Simulation summary

Pt(111)/Pca2_1-Hf0.5Zr0.5O2(111)/Pt(111) junction in short circuit, 6 cation planes thick, ordered alloy, fcc Pt strained to fit the film, abrupt single-domain model, polarization counted from cubic fluorite, with Al in place of all the outermost cations and 1/2 O removed for each outermost cation at its top interface, polarized toward the top interface, planes counted from the interface that the polarization points away from
functional: r2SCAN+rVV10
remark: not checked against measurements; an electrode reconstructed
Bader charge averaged over the cations in cation plane 1: 2.63 e
Bader charge averaged over the cations in cation plane 2: 2.67 e
Bader charge averaged over the cations in cation plane 3: 2.67 e
Bader charge averaged over the cations in cation plane 4: 2.67 e
Bader charge averaged over the cations in cation plane 5: 2.67 e
Bader charge averaged over the cations in cation plane 6: 2.44 e

short-circuited Pt/BaTiO3/Pt heterostructure (tetragonal P4mm film, all layers (001)-oriented), 17 cation planes thick, ending in TiO2, fcc Pt strained to fit the film, abrupt single-domain model, with Al in place of all the outermost cations at its top interface, polarized toward the top interface, reached by spontaneous reversal from the opposite polarity, planes counted from the interface that the polarization points away from
functional: r2SCAN+rVV10
remark: not checked against measurements
Bader charge averaged over the cations in cation plane 1: 2.18 e
Bader charge averaged over the cations in cation plane 2: 1.57 e
Bader charge averaged over the cations in cation plane 3: 2.29 e
Bader charge averaged over the cations in cation plane 4: 1.56 e
Bader charge averaged over the cations in cation plane 5: 2.30 e
Bader charge averaged over the cations in cation plane 6: 1.56 e

a shorted capacitor of wurtzite Al0.67Sc0.33N (0001) on Mo(110) and under Al(111), 8 cation planes thick, ordered alloy with zigzag chains of the rarer cation, bcc Mo and fcc Al strained to fit the film, abrupt single-domain model, polarized away from the top interface, planes counted from the interface that the polarization points away from
functional: r2SCAN+rVV10
remark: not checked against measurements; an electrode reconstructed
Bader charge averaged over the cations in cation plane 1: 2.22 e
Bader charge averaged over the cations in cation plane 2: 2.23 e
Bader charge averaged over the cations in cation plane 3: 2.22 e
Bader charge averaged over the cations in cation plane 4: 2.22 e
Bader charge averaged over the cations in cation plane 5: 2.23 e
Bader charge averaged over the cations in cation plane 6: 2.22 e

short-circuited TaN(111)/Al0.86Sc0.14N(0001)/TaN(111) capacitor with a wurtzite film and Ta-terminated electrodes, single-domain ordered alloy film of 8 cation planes, less abundant cation in zigzag chains, atomically sharp contacts to rock-salt TaN strained to the film, first plane at the interface P points away from
functional: r2SCAN+rVV10
remark: not checked against measurements; an electrode reconstructed
Bader charge averaged over the cations in cation plane 1: 2.32 e
Bader charge averaged over the cations in cation plane 2: 2.32 e
Bader charge averaged over the cations in cation plane 3: 2.32 e
Bader charge averaged over the cations in cation plane 4: 2.32 e
Bader charge averaged over the cations in cation plane 5: 2.32 e
Bader charge averaged over the cations in cation plane 6: 2.32 e

wurtzite Al0.67Sc0.33N(0001) thin-film capacitor with its top and bottom Mo(110) electrodes shorted together, 8 cation planes thick, ordered alloy with zigzag chains of the rarer cation, bcc Mo strained to fit the film, single domain, with Y in place of all the outermost cations at its top interface, polarized toward the top interface, planes counted from the interface that the polarization points away from
functional: r2SCAN+rVV10
remark: not checked against measurements; an interface reacted
Bader charge averaged over the cations in cation plane 1: 2.18 e
Bader charge averaged over the cations in cation plane 2: 2.23 e
Bader charge averaged over the cations in cation plane 3: 2.23 e
Bader charge averaged over the cations in cation plane 4: 2.22 e
Bader charge averaged over the cations in cation plane 5: 2.22 e
Bader charge averaged over the cations in cation plane 6: 2.22 e